DFT results

| crystal | symmetry | theory | remark | net spin moment [μB per atom] |
|---|---|---|---|---|
| TeO2 | P-3 | r²SCAN+rVV10 | - | 0.00 |
| YZnGa | P-6m2, no. 187 | DFT-r2SCAN | - | 0.00 |
| Ni3SnP2 | Cmc21 | DFT-r2SCAN | - | 0.00 |
| CaNi3ZnGe | P-62m, no. 189 | DFT-r2SCAN | - | 0.00 |
| Tl2MgSnS4 | I-42m, no. 121 | DFT-r2SCAN | - | 0.00 |
| lead chloride iodide | Pnma, no. 62 | r²SCAN+rVV10 | - | 0.00 |
| BePO3F | P3m1, no. 156 | DFT-r2SCAN | - | 0.00 |
| LiCu2O3 | Immm | DFT-r2SCAN | - | 0.00 |
| CaAuGe | P-6m2 | DFT-r2SCAN | - | 0.00 |
| LiAuO2 | C2/m, no. 12 | DFT-r2SCAN | - | 0.00 |
| LuBiSe3 | Fddd, no. 70 | r²SCAN+rVV10 | - | 0.00 |
| lithium perchlorate | F-43m, no. 216 | DFT-HSE06 | - | 0.00 |
| MgNiZn | Imma, no. 74 | DFT-r2SCAN | - | 0.00 |
| BaI9 | Cm, no. 8 | DFT-PBE | - | 0.00 |
| ThHfSe4 | P2/m, no. 10 | r²SCAN+rVV10 | - | 0.00 |
| Na2CuPd2O4 | Cm, no. 8 | DFT-r2SCAN | the magnetic order is undecided | 0.11 |
| RbCrSe2 | R-3m, no. 166 | DFT-r2SCAN | - | 0.75 |
| Ce3Ni13B2 | P6/mmm | DFT-r2SCAN | - | 0.01 |
| mercury(II) bromide iodide | Cm, no. 8 | r²SCAN+rVV10 | - | 0.00 |
| lithium metaborate | P21, no. 4 | DFT-r2SCAN | - | 0.00 |
| KGeI3 | P21/m | r²SCAN+rVV10 | - | 0.00 |
| GdRhZn2 | I4/mmm, no. 139 | DFT-r2SCAN | - | 0.00 |
| UOF2 | Cmcm, no. 63 | r²SCAN+rVV10 | the magnetic order is undecided | 0.50 |
| ZnBe2N2 | Cm, no. 8 | r²SCANh | - | 0.00 |